First-principles data

Mo(H2O)(NH) adsorbed on Mo/N-terminated β-Mo2N(001) / rev-vdW-DF2 / shortest bond from adsorbate Mo to surface Mo: 2.40 Å / shortest bond from adsorbate N to surface Mo: 2.15 Å / Mo-N bond length within the adsorbate: 1.93 Å / N-H bond length within the adsorbate: 1.02 Å / Mo-O bond length within the adsorbate: 2.21 Å / longest O-H bond length within the adsorbate: 0.99 Å
Mo(CH2CHCH2)Cp(CO) adsorbed on Mo(111) / rev-vdW-DF2 / shortest bond from adsorbate Mo to surface Mo: 2.63 Å / shortest bond from adsorbate C to surface Mo: 2.06 Å / shortest bond from adsorbate H to surface Mo: 2.06 Å / shortest bond from adsorbate O to surface Mo: 2.21 Å / longest Mo-C bond length within the adsorbate: 2.50 Å / longest C-H bond length within the adsorbate: 1.17 Å